Computed values

substitutional B on the C sublattice with added H, close to the interface of SiO2 on 4H-SiC(11-20), distance 2.2 Å from interface 1 into 4H-SiC by HSE06 (remark: one site in one model; a metastable level; the passivant doesn't stay bonded at the defect; includes a wider rearrangement of the stack; its depth differs with its charge; this method missed its lab check) -> E(+2/+1) − E_V in terms of the 4H-SiC valence band edge 0.34 eV